First-principles data

tetragonal Ru₅Zr₄Mg in P4/mmm
functional: r2SCAN
N_4d(EF) of Zr in states/(eV·Zr atom): 0.26
N_4d(EF) of Ru in states/(eV·Ru atom): 0.32

monoclinic Sc₅YN₆ in C2/m
functional: r2SCAN
Y 4d PDOS per atom integrated over occupied states: 1.5
VBM-referenced center of mass of the occupied Y 4d partial DOS: -2.66 eV
Sc 3d PDOS per atom integrated over occupied states: 1.4
VBM-referenced center of mass of the occupied Sc 3d partial DOS: -2.42 eV
N 2p PDOS per atom integrated over occupied states: 4.3
VBM-referenced center of mass of the occupied N 2p partial DOS: -2.36 eV